Simulation summary

ZnGa2TeSe3 (space group P1), holes in the valence band by HSE06 + SOC → thermoelectric power at 600 K and a carrier density of 1e+18 cm⁻³ 554 uV/K, thermoelectric power at 600 K and a carrier density of 1e+19 cm⁻³ 360 uV/K, thermoelectric power at 600 K and a carrier density of 1e+20 cm⁻³ 189 uV/K, thermoelectric power at 600 K and a carrier density of 1e+21 cm⁻³ 88 uV/K
AgReO4 (space group I41/a), holes in the valence band by r2SCAN + SOC (remark: The holes are so heavy that they may hop rather than move in bands, which the calculation assumes) → thermoelectric power at 600 K and a carrier density of 1e+18 cm⁻³ 843 uV/K, thermoelectric power at 600 K and a carrier density of 1e+19 cm⁻³ 645 uV/K, thermoelectric power at 600 K and a carrier density of 1e+20 cm⁻³ 446 uV/K, thermoelectric power at 600 K and a carrier density of 1e+21 cm⁻³ 247 uV/K
MnZrS3 (space group P21/m), absolute temperature 600 K by r2SCAN → phonon thermal conductivity (κ_ph) 2.0 W m⁻¹ K⁻¹, κ_L (isotopically pure) 2.0 W m⁻¹ K⁻¹, phonon thermal conductivity κ_ph in grains of size 100 nm 1.7 W m⁻¹ K⁻¹, lattice heat diffusivity 0.95 mm²/s, volumetric heat capacity at constant volume 2.15 MJ/(m³ K), heat-capacity-weighted anharmonic linewidth-to-frequency ratio in percent 4.9
Ta4Ni2C (space group Fd-3m) by r2SCAN → Ta-projected ⟨ω_ph⟩ 139 1/cm, Ni-projected ⟨ω_ph⟩ 191 1/cm, C-projected ⟨ω_ph⟩ 658 1/cm
Sr7Nb6O21 (space group R-3), Nb 3d core level, reference: niobium, in space group 229 by r2SCAN → binding energy relative to the Fermi level 205.69 eV, BE shift 3.39 eV, initial-state CLS 3.21 eV, final-state contribution to the core-level shift 0.18 eV
Ca2AlWO6 (space group P21/c) by r2SCAN+U → volume 11.0 A^3/atom
MoF3 (space group R-3c), at 600 K by r2SCAN+U → lattice thermal conductivity κ_L of an individual 100 nm crystallite along the a axis 3.1 W m⁻¹ K⁻¹, phonon thermal conductivity in the b direction inside one 100 nm grain 3.1 W m⁻¹ K⁻¹, κ_L along c in a single 100 nm grain 5.1 W m⁻¹ K⁻¹
Ru2O5 (space group C2/m) by r2SCAN → specific heat c_v at 298 K 0.449 kJ/(kg K)
Ru3Al2Si3 (space group P-1), holes in the valence band by HSE06 + SOC → thermoelectric power at 600 K and a carrier density of 1e+18 cm⁻³ 490 uV/K, thermoelectric power at 600 K and a carrier density of 1e+19 cm⁻³ 313 uV/K, thermoelectric power at 600 K and a carrier density of 1e+20 cm⁻³ 159 uV/K, thermoelectric power at 600 K and a carrier density of 1e+21 cm⁻³ 53 uV/K
SrGa2O(BO3)2 (space group R32), holes in the valence band by HSE06 + SOC (remark: The holes are so heavy that they may hop rather than move in bands, which the calculation assumes) → thermoelectric power at 600 K and a carrier density of 1e+18 cm⁻³ 843 uV/K, thermoelectric power at 600 K and a carrier density of 1e+19 cm⁻³ 644 uV/K, thermoelectric power at 600 K and a carrier density of 1e+20 cm⁻³ 446 uV/K, thermoelectric power at 600 K and a carrier density of 1e+21 cm⁻³ 245 uV/K
InVO4 (space group Pnc2), absolute temperature 300 K by r2SCAN → median group velocity of heat-carrying phonons along the direction of lowest thermal conductivity 1.9 km/s, median τ of heat-carrying phonons along the direction of lowest κ 4.8 ps
Ag2GeTeO6 (space group R3) by r2SCAN → specific heat c_v at 298 K 0.373 kJ/(kg K)